monoclinic GaIn2CeBr6 (space group P2_1/c, monoclinic) was studied in r²SCAN+U, where its magnetic moment per atom equals 0.1 μ_B/atom.

orthorhombic AgHg2O5N (space group Pnma, orthorhombic) was studied in r²SCAN+rVV10, where its calculated electronic band gap equals 0.8 eV.

Within r²SCAN+rVV10, orthorhombic NiTa2TeSe4 (space group Cmcm, orthorhombic) is found to have a solar energy absorption of an opaque layer of 60 %, a luminous transmittance of a 10 nm thick film of 41 %, a hyperbolic window width of 0.00 eV and an average interband ε₂ between 800 and 2500 nm of 12.

Within DFT-r2SCAN, orthorhombic PtCaGe (space group Imm2, orthorhombic) is found to have a zz component of the Ge electric-field-gradient tensor in its principal axis system of 7.23 ×10²¹ V/m², a quadrupole asymmetry parameter for germanium of 0.10, a Ge NQCC (absolute value) of 34.3 MHz and a frequency of the uppermost Ge NQR line of 5.71 MHz.

Within DFT-r2SCAN, orthorhombic NiNb5 (space group Cmmm, orthorhombic) is found to have a hyperbolic window width of 0.00 eV and an average interband ε₂ between 800 and 2500 nm of 83.

Within DFT-r2SCAN, orthorhombic Ga4RuNiY2 (space group Amm2, orthorhombic) is found to have an electronic DOS at the Fermi energy of 0.67 per eV per atom.

Within DFT-r2SCAN, orthorhombic Ga2AuMgLa (space group Imm2, orthorhombic) is found to have an E_f of -0.7 eV atom⁻¹.

orthorhombic InPd2Sr6 (space group Immm, orthorhombic) was studied in DFT-r2SCAN, where its E_f equals -0.4 eV atom⁻¹.

Within DFT-r2SCAN, hexagonal Au5Rb (space group P6/mmm, hexagonal) is found to have an average atomic basin volume of rubidium from Bader analysis of 23.0 Å3 and an average atomic basin volume of gold from Bader analysis of 21.8 Å3.

orthorhombic CuLaBaSe3 (space group Pnma, orthorhombic) was studied in r²SCAN+rVV10, where its calculated electronic band gap equals 1.4 eV.

Within DFT-r2SCAN, YFeIr (space group Imma) is found to have a mean net atomic charge of Y from Bader analysis of 1.61 e, a mean net atomic charge of Fe from Bader analysis of 0.02 e and a mean net atomic charge of Ir from Bader analysis of -1.63 e.

Within r²SCAN+rVV10, tetragonal In2KRbTe4 (space group I422, tetragonal) is found to have a conduction-band effective mass of 0.31 m_e.

Within DFT-r2SCAN, SrLaMg4Pt2 (space group Amm2) is found to have an electron occupation of the 5d subshell per lanthanum atom of 2.6, a La 5d-band center vs. EF (occupied states) of -1.93 eV, an electron occupation of the 4f subshell per lanthanum atom of 0.2, a La 4f-band center vs. EF (occupied states) of -1.68 eV, an electron occupation of the 5d subshell per platinum atom of 9.4 and a Pt 5d-band center vs. EF (occupied states) of -3.30 eV.

Within DFT-r2SCAN, orthorhombic Ir3Sr2As4 (space group Fmmm, orthorhombic) is found to have a DOS at the Fermi level (SOC included) of 0.57 per eV per atom.

tetragonal SnNbY (space group P4/nmm, tetragonal) was studied in DFT-r2SCAN, where its saturation magnetisation μ_0M_s equals 0.10 T and its spin polarization at EF equals 36 %.

rhombohedral Y3La5Te8 (space group R-3m, rhombohedral) was studied in r²SCAN+rVV10, where its shear modulus of elasticity equals 24.1 GPa, its modulus of elasticity equals 64.0 GPa, its negative ratio of transverse to axial strain equals 0.33, its density equals 6.45 g/cm³, its hydrostatic bulk modulus equals 63.3 GPa and its A^U equals 7.6.

CaCoB4 (space group Pbam) was studied in DFT-r2SCAN, where its ε″ (interband, 3 eV) equals 16 and its ε″ (interband, 5 eV) equals 6.3.

Within DFT-r2SCAN, triclinic AuRuS2O8 (space group P-1, triclinic) is found to have a magnitude of the Ru spin magnetic moment with spin-orbit coupling of 0.60 Bohr magnetons.

Within DFT-r2SCAN, AuGa (space group I4/mcm) is found to have an electronic DOS at the Fermi energy of 0.19 per eV per atom.

rhombohedral Al4Pt2V (space group R-3m, rhombohedral) was studied in DFT-r2SCAN, where its calculated band gap including spin-orbit coupling equals 0.00 eV.

tetragonal InCu3S4 (space group I-42m, tetragonal) was studied in DFT-r2SCAN, where its single-crystal elastic constant C11 equals 97.8 GPa, its single-crystal elastic constant C12 equals 76.5 GPa, its single-crystal elastic constant C13 equals 73.9 GPa, its single-crystal elastic constant C33 equals 96.3 GPa, its single-crystal elastic constant C44 equals 32.2 GPa and its single-crystal elastic constant C66 equals 36.6 GPa.

Within r²SCAN+rVV10, monoclinic AuMnTe2 (space group P2_1/m, monoclinic) is found to have a volume of 28 Å3/atom.

RbNd2CuS4 (space group Cmcm) was studied in DFT-r2SCAN, where its mean net atomic charge of Rb from Bader analysis equals 0.82 e, its mean net atomic charge of Nd from Bader analysis equals 1.94 e, its mean net atomic charge of Cu from Bader analysis equals 0.45 e and its mean net atomic charge of S from Bader analysis equals -1.29 e.

Within DFT-r2SCAN, orthorhombic LiFr2AsO4 (space group Cmc2_1, orthorhombic) is found to have a mean net atomic charge of Fr from Bader analysis of 0.88 e, a mean net atomic charge of Li from Bader analysis of 0.90 e, a mean net atomic charge of As from Bader analysis of 2.75 e and a mean net atomic charge of O from Bader analysis of -1.35 e.

Within DFT-r2SCAN, Li2Mg2NiIrSn2 (space group P-4m2) is found to have an electron occupation of the 5p subshell per tin atom of 3.6 and a Sn 5p-band center vs. EF (occupied states) of -3.30 eV.

orthorhombic Sr4SbS2 (space group Cmcm, orthorhombic) was studied in r²SCAN+rVV10, where its magnetic moment per atom equals 0.0 μ_B/atom.

BaNiPuS4 (space group P-1) was studied in DFT-r2SCAN, where its conduction-band effective mass at 4° to the b direction equals 2.3 m_e, its electron effective mass me* at 7° from the (001) normal equals 11 m_e and its electron effective mass m* along a direction tilted 7° from the reciprocal axis a* equals 23 m_e.

LaAu2ZnGa2 (space group P-3m1) was studied in DFT-r2SCAN, where its hyperbolic window width equals 0.00 eV and its average interband ε₂ between 800 and 2500 nm equals 36.

SnSeS (space group C2/m) was studied in r²SCAN+rVV10 shifted to the HSE06 gap, where its index of refraction for 589 nm light polarized perpendicular to the bc-plane equals 2.90, its refractive index at 589 nm for light polarized along c equals 3.09 and its nb(589 nm) equals 3.12.

orthorhombic Sn2La6Si (space group Amm2, orthorhombic) was studied in DFT-r2SCAN, where its net spin moment with SOC equals 0.96 μB per formula unit.

Ca2SnSb4 (space group P-4m2) was studied in r²SCAN+rVV10, where its real part of the dielectric constant at a wavelength of 633 nm equals 1.7 and its imaginary part of the relative permittivity at 633 nm equals 10.

Experiment gives CsClO4 (Pnma) a density of 3.327 g/cm³ (orthorhombic, 277 K). orthorhombic cesium perchlorate was studied in DFT-r2SCAN, where its convex hull distance ΔE_hull equals 16 meV per atom, its cohesive energy per atom equals 2.98 eV atom⁻¹ and its density equals 3.32 g/cm³.